Q: What does ωB97X-D3(BJ) give for gaseous PF2 (name: phosphorus difluoride)?
A: The P–F interatomic distance (central atom to ligand) is 1.588 Å and the angle subtended at P by two F atoms is 99 °.